| compound | space group | system | method | mean distance to the nearest neighbour [Å] | height between the outermost atoms [Å] | lattice constant a [Å] |
|---|---|---|---|---|---|---|
| 3R-NbS2 | R3m | sheet, 1 layer | PBE+D3(BJ) | 2.471 | 3.134 | 3.309 |